DFT results

Calculations on hexagonal AgAu(11-20) (space group No. 187) (7.3 Å thick film) with PBEsol+D3(BJ) yield a work function of 4.80 eV.
With DFT-PBEsol, we obtain for orthorhombic TiAsTe(100) (space group No. 71) (7.1 Å thick film) a mean distance to the nearest neighbour of 2.611 Å, a distance between the film's outermost nuclei of 5.971 Å and a shortest distance between two atoms of 2.548 Å.